Calculated properties

HSE06 hybrid DFT predicts that strontium dioxide [C2/c, no. 15] has a calculated direct band gap of 5.50 eV.

HSE06 hybrid DFT predicts that CMgS2Y2 [P-3m1, No. 164] has a calculated direct band gap of 1.41 eV, a crystal density of 4.16 g/cc and an E$_{hull}$ (compound itself excluded from the hull) of 22 meV/atom.